{"formula": "WSnS4", "sg": "Cm", "xc": "r²SCAN+rVV10", "remark": "doubtful: the result may have an error that comes from the set-up or the analysis", "mean first-shell distance at the S site [Å]": 2.494}